Computed values

* HCoOCl [P63mc], Fe_{Co}, 5.56% Fe: r2SCAN+rVV10 total spin magnetic moment of the cell 55 μ_B, largest single-site spin moment (m_max) 3.611 μ_B
* Pt3S3TeSe2 [Cm]: r2SCAN+D3(BJ) average distance from Se to its 3 nearest neighbors 2.521 Å, average distance from Te to its 3 nearest neighbors 2.625 Å
* InGaS3 (indium gallium sulfide) [P61], Zn_{Ga}, 1 in 6: r2SCAN meta-GGA substitutional energy 1.6 eV
* Ti7NbN8 [R-3m]: r2SCAN+D3(BJ) density of states within about 0.4 eV of the Fermi energy 0.406 states/eV per atom
* Cd6S5Se [R3], neutral S_{i}, 24-atom cell: r2SCANh calculated width of the largest electronic gap close to EF 1.880 eV, calculated energy gap between occupied and unoccupied states 1.880 eV
* La2RhPtP2 (lanthanum rhodium platinum phosphide) [P-6m2], (11-20) slab, 4.1 Å film: GAM density of states within about 0.2 eV of the Fermi energy 0.818 states/eV per atom
* SnGeSi4N8 [Pm]: PBEsol+D3 directionally averaged hole effective mass (harmonic mean) 1.278 m_e, alloy formation enthalpy from the P21/m parent compounds GeSi2N4 and SnSi2N4 22.55 meV per atom
* intermetallic MgYPt4Al2 [R-3m]: r2SCAN+D3(BJ)-ATM calculated band gap Eg 0.0 eV
* ZrTi2SnSe8 (zirconium titanium tin selenide) [P2/m], atomically thin sheet, 1 layer: rev-vdW-DF2 (remark: doubtful) electron work function 5.7 eV
* intermetallic RhCu5Al6 [Cmmm]: GGA-PBEsol enthalpy of formation -0.4 eV atom⁻¹
* Ta3Nb2N5 (tantalum niobium nitride) [P-6m2]: mBEEF density of states within about 0.4 eV of the Fermi energy 0.095 states/eV per atom
* Sr3Fe2GaO9 (strontium iron gallium oxide) [P-3m1], neutral V_{Sr} (site 1 of 2), 45-atom cell: r2SCAN meta-GGA average outward breathing displacement of the defect's nearest neighbours 0.073 Å, maximum host-atom displacement 0.085 Å
* Hf5Zr2N7 (hafnium zirconium nitride) [I4/mmm], Pb_{Hf} (site 1 of 3), 10% Pb: HSE06 hybrid DFT density of states within about 0.4 eV of the Fermi energy 0.259 states/eV per atom
* LaRh4Ge2 (lanthanum rhodium germanide) [P42/mnm], neutral V_{La}, 28-atom cell: rMS-RPBEl density of states within about 0.4 eV of the Fermi energy 0.638 states/eV per atom
* TiSi2C3 [Cm], Al substituting for Si (site 1 of 4), 1 in 16: PET-OMat-S (machine-learned potential) substitutional energy 0.8 eV
* RuNi [P3m1], (11-20) surface, 6.6 Å film: HSE06 hybrid DFT (remark: doubtful: it includes the strain energy of another functional's geometry) surface energy γ 2.9 J/m²
* K2SnZrSe4 [P2/m]: HSE06 hybrid DFT calculated width of the largest electronic gap close to EF 0.382 eV, calculated energy gap between occupied and unoccupied states 0.382 eV
* intermetallic Cr4Fe [C2/m]: GGA-PBEsol magnetic moment 0.3 Bohr magnetons per atom
* SnS2 (tin sulfide) [I41/amd], Pb_{Sn}, 1 in 8: GGA-PBEsol lattice parameter along the a axis 7.363 Å, lattice parameter c 10.40 Å, ⟨d⟩ from the doped site to its 6 NNs 2.667 Å, ΔV_atom/V_atom 1.418 %
* intermetallic RhCo8 [I4/mmm], neutral V_{Co} (next to 10 Co and 2 Rh), 27-atom cell: HISS (remark: doubtful: the cells may be in different spin or electronic states, so their differences needn't come from the stated change) density of states within about 0.4 eV of the Fermi energy 0.203 states/eV per atom, spin polarization near the Fermi level 14.88 %, total spin magnetic moment of the cell 47.01 μ_B, largest single-site spin moment (m_max) 2.295 μ_B
* YZnGe [P63/mmc], Ga substituting for Zn, 1 in 12: GGA-PBEsol density of states within about 0.4 eV of the Fermi energy 0.267 states/eV per atom
* intermetallic Ni5Co6 [C2/m]: GGA-PBEsol volumetric mass density 9.400 g cm⁻³, mean NN distance 2.427 Å, lattice parameter along the a axis 12.48 Å, unit-cell parameter b 3.459 Å, lattice parameter c 5.498 Å, lattice angle β of the conventional cell 105.6 degrees
* intermetallic CsKZnSn [P21/m], neutral Sn_{Zn}, 32-atom cell, from the pure elements: r2SCAN meta-GGA formation energy E_f 0.4 eV
* intermetallic SrMg6In6 [C2/m], neutral V_{Mg} (site 2 of 2), 26-atom cell, from the pure elements: PET-OMat-S (machine-learned potential) formation energy E_f 0.5 eV